Calculated properties

F-terminated monoclinic HfO2(001) (7.6 bridging F/nm²), F atom (bonded to Mo; F-Mo 1.83 Å) of intact adsorbed MoF6, 0.95 nm⁻² coverage by r2SCAN ΔSCF on r2SCAN+rVV10 geometries (remark: its lab check passed, but had no case like this; one of several forms of this termination; the surface is metastable, as it has a lower form; partly dissociated, with a bond stretched by over 18%; at best metastable, as a reacted form is lower; less sure, as electrons probably drifted into a level that the hole pulls down) → EB(F 1s) (adsorbate-free surface E_vac = 0, calibrated to one experimental line) 691.04 eV
α-cristobalite SiO2(101) surface with 2.4 OSi(CH3)3 and 2.4 OH groups per nm², F atom (bonded to Si; one of 2 alike) of intact adsorbed SiF2, 0.61 nm⁻² coverage by PBEsol ΔSCF on r2SCAN+rVV10 geometries (remark: its lab check passed, but had no case like this; one of several forms of this termination; at best metastable, as a reacted form is lower) → EB(F 1s) (adsorbate-free surface E_vac = 0, calibrated to one experimental line) 690.59 eV